{"compound": "CaZn2O3", "space_group": "R3m", "method": "HSE06", "calculated smallest direct gap [eV]": 3.10, "crystal density [g/cm³]": 4.71, "decomposition energy ΔEd (compound minus competing phases) [meV per atom]": 86}
{"compound": "cubic Y-Ir-Bi compound YIrBi", "space_group": "F-43m", "method": "r²SCAN+rVV10", "crystal density [g/cm³]": 11.16, "cohesion energy [eV per atom]": 5.53, "Fermi-level density of states [per eV per atom]": 0.846}